DFT results

HSE06 on r2SCAN geometries gives a Ga atom (bonded to 4 O; 3.78 Å from the defect) at an O vacancy (charge 0; the missing O was bonded to 1 Ga and 2 Zn; nearest metals Ga at 1.4 Å, Zn at 1.8 Å, Ga at 2.9 Å, Zn at 3.1 Å and Ga at 3.8 Å) in low-density amorphous InGaZnO4 (5.53 g/cm³) (remark: such values missed their lab check; a learned potential made the glass) a quadrupole coupling C_Q of ⁷¹Ga of -19.4 MHz.